r2SCAN+D3(BJ)-ATM gives S substituting for N in LaRh2B2N in I4/mmm (1 in 5) an energy of substitution of 0.90 eV.
DFT (r2SCAN) predicts that Pd2InSb(001) in P2_1/c (9.2 Å slab) has a surface energy γ of 1.19 J/m².
DFT (r2SCAN) gives Cs2TaBr6(110) in Fm-3m (15.1 Å slab) a workfunction of 3.78 eV.
DFT-PBEsol gives Cs2SeTe2 in Cmc2_1 (remark: doubtful: the gap is so narrow that the bands may be inverted) a me* of 0.25 m₀.